DFT results

Formula, Space group, System, Functional, Remark, Result
BiCoLa₃, R3̄m, -, r2SCAN+SOC, -, density of states within about 0.4 eV of the Fermi energy 0.882 states/eV per atom
Sc₅P₄O, I4, "La-on-Sc substitution (La_Sc) (13-fold site), site fraction 1/15", r2SCAN, -, density of states within about 0.4 eV of the Fermi energy 0.226 states/eV per atom
Ni₇Ti₅, P3̄m1, "Cu-on-Ni substitution (Cu_Ni) (12-fold site), site fraction 1/21", HSE06, -, density of states within about 0.4 eV of the Fermi energy 0.780 states/eV per atom
Pt₃WRe₂Hf₆, Cmmm, -, LDA, -, density of states within about 0.4 eV of the Fermi energy 0.544 states/eV per atom
ordered Pd₅Zn₀.₂₅Cd₀.₇₅, I4/mmm, -, r2SCAN, -, density of states within about 0.4 eV of the Fermi energy 1.169 states/eV per atom; formation energy referenced to the P4/mmm phases of Pd₅Zn and Pd₅Cd 10.93 meV atom⁻¹
Pu2Ir3Rh3B4, P6/mmm, "Zr substituting for Pu (next to 6 B, 2 Pu and 12 Rh), 1 in 4", r2SCAN, doubtful: it relaxed to a cell whose proportions differ from the given one's by over 8%, density of states within about 0.4 eV of the Fermi energy 0.640 states/eV per atom; spin polarization near E_F 56.53 %; total spin magnetic moment of the cell 16.88 μB; largest on-site spin moment 4.934 μB
In3SnBi, P-1, -, PBEsol, -, density of states within about 0.4 eV of the Fermi energy 0.469 states/eV per atom
SnIn₄Ag₁₅, P4/mmm, "neutral In vacancy defect (v_In) (site 2 of 2), 40 atoms per supercell", PBEsol, -, density of states within about 0.4 eV of the Fermi energy 0.303 states/eV per atom
Au₂YMg, Fm3̄m, "In-on-Mg substitution (In_Mg), site fraction 1/8", HSE06, -, density of states within about 0.4 eV of the Fermi energy 0.437 states/eV per atom
AgYMg₂, F4̄3m, "neutral Y on the Mg site (Y_Mg) (next to 4 Mg and 4 Y), 32 atoms per supercell", HSE06, -, density of states within about 0.4 eV of the Fermi energy 0.426 states/eV per atom
PdCoCaGe₂, I4̄m2, "neutral Ge vacancy defect (v_Ge), 25 atoms per supercell", r2SCAN, -, density of states within about 0.4 eV of the Fermi energy 0.504 states/eV per atom; spin polarization near E_F -6.01 %; total spin magnetic moment of the cell 6.126 μB; largest on-site spin moment 1.628 μB
NiLa₅Te₂, Pbam, -, PBEsol, -, density of states within about 0.4 eV of the Fermi energy 1.189 states/eV per atom; Voigt–Reuss–Hill shear modulus 21.99 GPa; VRH Young's modulus 57.83 GPa; Poisson's ratio (Voigt–Reuss–Hill average) 0.315; polycrystalline longitudinal elastic wave velocity v_l 3.364 km/s; transverse wave speed c_T in a polycrystalline solid 1.748 km/s
platinum monoboride (PtB), Fmmm, -, LAK, -, density of states within about 0.4 eV of the Fermi energy 0.111 states/eV per atom
ordered W₀.₅Mo₀.₅Pt, P4/mmm, "Au-on-Pt substitution (Au_Pt), site fraction 1/16", vdW-DF2, -, density of states within about 0.4 eV of the Fermi energy 0.802 states/eV per atom
Zr₆CN, P3̄1c, "neutral N self-interstitial (Nᵢ), 32 atoms per supercell", PBEsol, -, density of states within about 0.4 eV of the Fermi energy 0.886 states/eV per atom
In₃Ir₂Sc₃, P6̄2m, "neutral In vacancy defect (v_In), 24 atoms per supercell", HSE06, -, density of states within about 0.4 eV of the Fermi energy 0.494 states/eV per atom